Calculated properties

ordered HgS0.25Se0.25Te0.5 [Amm2] by PET-OMat-S (machine-learned potential) => volume 33 Å³/atom
CaPtAs2O8 [C2/m], -1% biaxial strain in the (001) plane by PET-MAD-S 1.6 (machine-learned potential) => volume 13 Å³/atom
L12 CrNi3 by MACE-MPA-0 (machine-learned potential) => volume 11 Å³/atom
InGaSb2 [I-42d] by DFT (PBEsol) => volume 31 Å³/atom
Zn4CuGaAs [P4/mmm] by r2SCAN+SOC => volume 16 Å³/atom
InAu2Sb [R-3m] by HSE06 hybrid DFT => volume 23 Å³/atom
PdPt2Te3Se3 [R3] by r2SCAN meta-GGA => volume 23 Å³/atom
Tl3In2Cl2Br3 [Cm] by HSE06 hybrid DFT => volume 37 Å³/atom